Simulation summary

[r²SCAN+rVV10] Cl2 adsorbed on hydroxylated monoclinic HfO2(001), with 7.6 bridging OH per nm², coverage 0.95 per nm², intact: shortest interfacial Cl-Hf bond, adsorbate Cl to substrate Hf = 2.80 Å, shortest O-H···Cl hydrogen bond length, from surface H to acceptor Cl = 2.30 Å, maximum change in Cl–Cl bond length upon adsorption = 0.085 Å